Simulation summary

Compound & Space group & Method & Directionally averaged hole effective mass (harmonic mean) [m_0] & Hill shear modulus [GPa] & Hill Young's modulus EH [GPa] & Stiffness matrix element C11 [GPa] & Stiffness matrix element C12 [GPa] \\
\hline
Sr₄MgSe₅ & R3̄m, No. 166 & PBEsol & 0.435 & 28.04 & 70.49 & 80.29 & 30.69 \\